Simulation summary

Formula, Symmetry, Case, observed, Theory, Calculated Eg [eV]
Hf2IrMn, Fm-3m, -, -, HSE06, 0.00
ordered CaSi0.5Ge0.5O3, Fm-3m, -, -, PBEsol+D3(BJ), 1.96
α-tin monosulfide, Pnma, "(010) plane strained biaxially by +2.4%, remaining dimensions unchanged", "unstrained SnS (orthorhombic, Pnma): band gap 1.08 eV (single crystal, 300 K, indirect, optical absorption)", r2SCAN, 1.36
As3BiS2Te4, R3m, -, -, HISS, 0.76
InLiNbRh, F-43m, -, -, r2SCAN, 0.73
Na2TeCl4I2, I4/m, -, -, LAK, 1.42
PtSSn, Pca2_1, -, -, HSE06, 1.02
GaNiZn, Pmmm, -, -, HSE06, 0.00
IrCuAl2, P63mc, -, -, TM, 0.00
AgHSe, Aem2, +1% biaxial strain in the (100) plane, -, rVV10, 1.09
AlGa2PdPt2Ti3, Amm2, -, -, HSE06, 0.00
Cd4S3Se2Sr, Immm, -, -, HSE06, 1.21